Computed values

otherwise bare Si(001)-(2×1) strained −1.5% in plane, reaction SiH2* → SiH* + H* (decomposition of an adsorbed fragment; the group's H moves to a surface Si atom that is two bonds from its site) bridging the two atoms of one dimer (Si and Si), cell cross-section 2.29 nm² parallel to the surface
functional: transition-state theory on RPBE//r²SCAN+rVV10
remark: r2SCAN+rVV10 missed its lab check on barriers; the path was followed in a higher electronic state
log10(k/s⁻¹) at 400 °C: 5.7
log10(k/s⁻¹) at 600 °C: 7.4
log10(k/s⁻¹) at 800 °C: 8.4
log10(k/s⁻¹) at 1000 °C: 9.2